First-principles data

[RPBE ΔSCF on r²SCAN+rVV10 geometries] bare Cu(111), O atom (bonded to C, and to Cu of the surface; accepting an H bond from O) of intact adsorbed hexafluoroacetylacetone (enol), coverage 1.14 per nm² (remark: not checked against measurements): core-level O 1s binding-energy shift (relative to O bonded to C in gaseous Hhfac, after adding the adsorbate-free surface's work function) = -3.53 eV
[harmonic transition-state theory on RPBE//rev-vdW-DF2] the reaction CH2CCH* → CHCCH* + H* on Si-terminated PtSi(011) (axes b < a < c): log10 of the forward rate constant in s⁻¹ (200 °C) = 2.5, log10 of the forward rate constant in s⁻¹ (300 °C) = 4.3, log10 of the forward rate constant in s⁻¹ (400 °C) = 5.6, log10 of the backward rate constant in s⁻¹ (300 °C, per site at unit coverages) = 0.0
[DFT-r2SCAN] α-aluminum(III) oxide in R-3c, C atom occupying an O lattice site (CO), charge state +2: Bader charge of O (mean over 3 atoms 2.8 Å from the defect's centre) = -1.67 e, Bader charge of O (mean over 2 atoms 2.9 Å from the defect's centre) = -1.67 e, Bader charge of Al (one atom 3.0 Å from the defect's centre) = 2.51 e, Bader charge of O (one atom 3.2 Å from the defect's centre) = -1.67 e, Bader charge of O (one atom 3.7 Å from the defect's centre) = -1.68 e, Bader charge of O (one atom 4.3 Å from the defect's centre) = -1.67 e
[r²SCAN on r²SCAN+rVV10 geometries] (001)-oriented anatase TiO2 after surface hydroxylation (4.7 × 10¹⁴ terminal OH groups/cm²), Ti atom (in C4H13N2OTi; bonded to 2 N and O, and to 2 O of the surface) of the adsorbed product of the step O-Ti(NMe2)3* + H2O → O-Ti(NMe2)2(OH)* + HNMe2 (earlier: Ti(NMe2)4 binds at O-H and loses NMe2 as HNMe2), areal coverage of 0.78 per square nanometer (remark: the real surface's full reconstruction is left out; the product may have lower forms): Bader charge of Ti (ground state) = 2.15 e, Bader charge of Ti (with the core hole, counting its charge) = 1.91 e, adsorbate's gain of Bader electrons with the core hole (which overstates the charge transfer) = 0.31
[DFT-r2SCAN] trisilicon tetranitride (Si3N4) in P63/m, isostructural with β-Si3N4, uniaxial deformation normal to the (11-20) plane, Poisson contraction not allowed: in-plane normal stress (along [0001], at the highest stress, positive in tension) = 8.86 GPa, in-plane normal stress (perpendicular to [0001] in the plane, at the highest stress, positive in tension) = 18.7 GPa, shortest Si-N distance (among the unstrained crystal's neighbours, at the highest stress) = 1.75 Å, longest Si-N distance (among the unstrained crystal's neighbours, at the highest stress) = 2.04 Å
[HSE06 on r²SCAN geometries] non-crystalline In–Ga–Zn oxide with [In]:[Ga]:[Zn] = 2:1:1, In atom (bonded to 5 O at 2.04 to 2.21 Å), quenched structure 4, no defects (remark: such values missed their lab check, which had only other elements; a learned potential made the glass): quadrupole coupling C_Q of ¹¹⁵In = 256 MHz
[HSE06 on r²SCAN+rVV10 geometries] brookite TiO2 with 2 substitutional Lu_Ti and 1 V_O in 16 formula units, stress-free, lowest-energy arrangement identified (remark: the same calculation in r2SCAN+rVV10 missed its lab check; the rutile cell can't hold a distortion that may lower it; these methods wrongly put other TiO2 phases below rutile; the brookite cell's phonons weren't tested): energy relative to the rutile phase = -48.3 meV per formula unit
[DFT-r2SCAN] amorphous In-Ga-Zn oxide (In:Ga:Zn = 3:1:1), H atom (of a hydroxyl; nearest O at 1.000 and 1.65 Å; its O has Zn at 1.99 Å (which has 4 O), In at 2.13 Å (5 O), Zn at 2.41 Å (5 O)) at interstitial H (charge +1; as a hydroxyl; nearest metals Zn at 2.4 Å, Zn at 2.4 Å, In at 2.6 Å, Zn at 2.8 Å and Zn at 2.9 Å) (remark: such values missed their lab check, which had only other elements; a learned potential made the glass): quadrupole coupling C_Q of ²H = 0.193 MHz, field-gradient asymmetry η = 0.04
[B3LYP-D4/C-PCM with no outer waters] GaF2(H2O)4⁺ (aq), six-coordinate octahedral, total spin 0: bond length from Ga to F = 1.836 Å, shortest bond length from Ga to water = 2.052 Å, longest bond length from Ga to water = 2.061 Å
[LAK on r²SCAN geometries] InAs (F-43m) with 6.25% of the In atoms replaced by Zn (1.1×10²¹ cm⁻³), periodic impurity array (q = 0), undoped r2SCAN+rVV10 latt. params., w/o SOC (remark: the same calculation in HSE06 missed its lab check): rise of the absorption edge = 0.514 eV, optical effective mass of the holes = 0.519 m_e, unscreened plasma energy = 1.72 eV
[LAK on r²SCAN geometries] amorphous In-Zn-O with In:Zn = 1:3, O atom (bonded to 1 In and 3 Zn; 2.65 Å from the defect) at an O vacancy (charge 0; the missing O was bonded to 2 In and 2 Zn; nearest metals In at 1.4 Å, Zn at 2.1 Å, In at 2.7 Å, Zn at 3.2 Å and Zn at 3.3 Å) (remark: such values missed their lab check; a learned potential made the glass; includes a lasting rearrangement of the glass): quadrupole coupling C_Q of ¹⁷O = 1.39 MHz
[optB88-vdW//r²SCAN+rVV10] Si(100)-(2×1) with Cl-Si-Si-Cl surface dimers (one Cl per dimer atom), reaction BCl3 → BCl2* + Cl* (opening one of the surface's Si-Si bonds), surface cell area 1.18 nm² (remark: r2SCAN+rVV10 missed its lab check on barriers): activation barrier (from the adsorbed state) = 2.77 eV, transition-state energy (relative to the separated reactants) = 2.43 eV
[optB88-vdW//r²SCAN+rVV10] clean TiN(100) surface, tricarbonyl(cycloheptatriene)molybdenum adsorbed, surface cell area 1.16 nm² (remark: not checked against measurements; the adsorbed molecule has a nearly broken bond): molecular adsorption energy (negative if bound) = -2.10 eV
[CCSD(T)//ωB97X-D3(BJ)] bond scission in a free FeH(CO) molecule to form FeH and CO (remark: not checked against measurements; spin-contaminated): bond dissociation energy at 0 K = 1.53 eV
[r²SCAN+rVV10] stepped 4H-SiC(0001) surface with bilayer steps, H-terminated except at the reaction site, reaction CH3* + H* → CH4(g) (recombinative desorption) at two neighbouring atoms of a step's edge (C-CH3 and C-H), 2.62 nm² supercell (remark: the saddle covers only part of the step): zero-point correction to the activation barrier = -0.28 eV
[scalar-relativistic r²SCAN] pair of neutral Ti and Ir atoms in vacuum, head-on approach along the lowest potential curve found, at the stated c.m. energy (remark: not checked against measurements): distance of closest approach (at 300 eV) = 0.846 Å, distance of closest approach (at 1000 eV) = 0.632 Å, distance of closest approach (at 3000 eV) = 0.452 Å
[scalar-relativistic CCSD(T)] pair of neutral F and I atoms in vacuum, lowest state found, referenced to the free atoms (remark: not checked against measurements): interaction energy (1.1 Å apart) = 43.52 eV, interaction energy (1.2 Å apart) = 24.17 eV, interaction energy (1.3 Å apart) = 12.49 eV, interaction energy (1.4 Å apart) = 5.503 eV, interaction energy (1.5 Å apart) = 1.389 eV, interaction energy (1.6 Å apart) = -0.958 eV
[r²SCAN+rVV10] polar o-phase (Pca21) Hf0.5Zr0.5O2 (100) film with 4 layers of metal ions and vacuum on both sides, [001] polar axis, Hf and Zr on alternating atomic planes, H2O adsorbed on both surfaces at 2 per 26 Å² each (remark: not checked against measurements): mean cation Bader charge in cation layer 1 (counted from the polarization's positive face) = 2.69 e, mean cation Bader charge in cation layer 2 (counted from the polarization's positive face) = 2.67 e, mean cation Bader charge in cation layer 3 (counted from the polarization's positive face) = 2.67 e, mean cation Bader charge in cation layer 4 (counted from the polarization's positive face) = 2.66 e
[DFT-HSE06] bromellite (beryllium monoxide), beryllium–oxygen divacancy (VBe–VO), lowest-energy configuration for each charge state (remark: not checked against measurements): relaxation volume (charge -2, Fermi level at the valence band top) = 2.4 Å³, relaxation volume (charge -2, Fermi level at the conduction band bottom) = -13.6 Å³, slope of the formation energy with tensile biaxial strain in the (001) plane (charge -2, Fermi level at the valence band top) = -155 meV/%, slope of the formation energy with tensile strain under uniaxial stress along [100] (charge -2, Fermi level at the valence band top) = -58 meV/%
[rev-vdW-DF2] the reaction cyclo[CCHCH(O)CH2CH2CH]* + O* → cyclo[CCCH2CH2CH(O)CH]* + OH* on Ru(0001): C-H distance in the transition state (breaking bond) = 1.55 Å, H-O distance in the transition state (forming bond) = 1.27 Å, magnitude of the transition state's imaginary frequency (rigid slab) = 1558 cm-1, net Bader charge on the adsorbate in the transition state = -1.69 e, zero-point correction to the forward barrier = -0.16 eV
[optB88-vdW//PBE0-D3(BJ)] gas-phase reaction cyclo[C(CH2CH3)CH2CH2CHCHCH] → cyclo[C(CH2CH3)CH2CHCHCHCH] + H (remark: not checked against measurements): reaction enthalpy at 298 K = 299.2 kJ/mol
[a mean-field microkinetic model on RPBE//rev-vdW-DF2 (worse than guessing on published processes)] thermal ALD of RhSi on Si-terminated MnP-type RhSi(011) (b < a < c) using RhH(PF3)4 followed by SiH3Cl, doses: 10 Pa for 2 s then 100 Pa for 10 s, with 5 s purges (remark: this model missed its lab check; growth from the precursor alone may be false; no growth of RhSi; that may be false, as this functional puts deposition too far uphill; not yet steady): net Rh growth per cycle (200 °C) = 0.00 atoms/nm², net Si growth per cycle (200 °C) = 0.00 atoms/nm²
[transition-state theory on ωB97M-V//r²SCAN+rVV10 with a CCSD(T) cluster correction] Si(001)-(2×1):H surface, apart from the reacting sites, reaction C2H4(g) → C2H4* (addition to dangling bonds; one C atom bonds to each site) at the two atoms of one dimer (bare Ge and bare Ge), 2.36 nm² supercell (remark: r2SCAN+rVV10 missed its lab check on barriers): log10 of the rate constant of crossing the barrier in s⁻¹ (from the adsorbed state, 800 °C) = 10.2, log10 of the rate constant of crossing the barrier in s⁻¹ (from the adsorbed state, 1000 °C) = 10.5
[r²SCAN with HSE06 band edges] α-Ga2O3 in R-3c, interstitial N (remark: a lower state may be missing; an unsure finite-size correction): zero phonon line (hole capture at charge +2) = 2.35 eV, relaxation energy (hole capture at charge +2) = 1.88 eV
[r²SCAN on HSE06 geometries] wurtzite GaN in P63mc, Li on Ga's site, charge +1, spin 3/2, about Cs symmetry, nucleus: Li with 4 N at 1.95 to 2.20 Å, part of the defect, 2.13 Å from the atom with the most spin (remark: a lower, rearranged state exists; the ground state is unsure): isotropic ⁷Li hyperfine coupling a = -9.13 MHz, axial ⁷Li hyperfine coupling b (A∥ = a + 2b) = -0.50 MHz, quadrupole coupling eQVzz/h of ⁷Li = 0.17 MHz, net spin on the atom (in its Voronoi cell) = 0.072 electrons
[r²SCAN on PBEsol geometries] ruthenium monosilicide (RuSi) in Pm-3m, Si lattice sites left vacant at random, defect-to-lattice-site ratio 11.8:100, corresponding to 24% of the silicon positions: rough share of the projected density of states at the Fermi level (on Si) = 1 %, rough share of the projected density of states at the Fermi level (on Ru) = 99 %
[RPBE + dilute-defect thermodynamics with r²SCAN vibrations] zirconium trialuminide (Al3Zr) in I4/mmm, Al-on-Zr antisite (AlZr), D0₂₃ structure (remark: not checked against measurements): log10 of the equilibrium concentration per lattice site at 400 °C (stoichiometric crystal) = -12.5, log10 of the equilibrium concentration per lattice site at 400 °C (0.2 at.% excess Al) = -2.9, log10 of the equilibrium concentration per lattice site at 400 °C (0.2 at.% excess Zr) = -20.2
[TASK] O vacancy with 2 neighboring O replaced by 2 N, near the a-HfO2/a-InGa3Zn2O8 interface, z = 0.2 Å into amorphous HfO2, with z = 0 at interface 1 (remark: one site in one model; the glass itself may hold the carrier; includes a wider rearrangement of the stack; the defect moves or rebonds away from this site; a nearby site is lower; a lower state of another sort isn't counted; the same calculation in HSE06 missed its lab check): transition level above valence band of amorphous InGa3Zn2O8 (+4/+3) = 0.67 eV
[DFT-HSE06] V_O–2F complex near the interface of a-HfO2 on a-In2O3, z = 1.0 Å into amorphous HfO2, with z = 0 at interface 1 (remark: one site in one model; a lower structure may be missing; not checked against measurements): passivation reaction energy (negative if exothermic) exchanging atoms with F2 molecules (Fermi level at mid-gap of amorphous In2O3) = -5.07 eV, passivation reaction energy (negative if exothermic) from 2 HF, releasing H2 (Fermi level at mid-gap of amorphous In2O3) = 0.74 eV
[r²SCAN+rVV10] a-HfO2 slab with 6.7 surface OH per nm², reaction O-[C3H9Si]* + HfCl4 → O-HfCl3* + [C3H9Si]Cl at a full inhibitor layer of (dimethylamino)trimethylsilane (bound by SiMe3(NMe2) + H* → SiC3H9* + C2H7N; 2.5 per nm²), less one molecule per cell,, surface cell area 1.19 nm² (remark: one patch of a glass that a learned potential made): reacting Si-Cl distance at the transition state = 2.38 Å, reacting Hf-O distance at the transition state = 1.98 Å, reacting Si-O distance at the transition state = 2.30 Å, reacting Hf-Cl distance at the transition state = 2.59 Å
[optB88-vdW//rev-vdW-DF2] MoOF4 adsorbed on Mo(111) (remark: the same calculation in rev-vdW-DF2 missed its lab check on binding energies; some starts fell apart, so it may be short-lived): harmonic free energy of adsorption at 10 Pa (200 °C) = -3.34 eV, harmonic free energy of adsorption at 10 Pa (300 °C) = -3.07 eV, harmonic free energy of adsorption at 10 Pa (400 °C) = -2.79 eV
[PBEsol ΔSCF on r²SCAN+rVV10 geometries] amorphous InGaZnO4 surface with OH at an areal density of 6.9 nm⁻², Mo atom (in F6Mo; bonded to 6 F, and to O of the surface) of reacted MoF6 (turned into F6MoO (with O from the slab, on In and Zn)), areal coverage of 0.86 per square nanometer (remark: its lab check passed, but had no case like this; one small patch, and a learned potential made the glass; the surface is metastable, as it has a lower form; its calibration, in a metal, may not carry over; other products may be lower; less sure, as electrons probably drifted into a level that the hole pulls down; functionals disagree widely; less sure for a transition metal in a compound): core-level Mo 3d5/2 binding energy (from the vacuum level of the adsorbate-free surface, calibrated to one measured line) = 238.42 eV